DFT results

When Ra8Bi4O17 (Cm, no. 8) is calculated with r2SCAN, the formation enthalpy is -2.09 eV atom⁻¹.
When Y2PtGa3 (Cm, no. 8) is calculated with r2SCAN, the net magnetic moment μ is 0.00 Bohr magnetons per atom.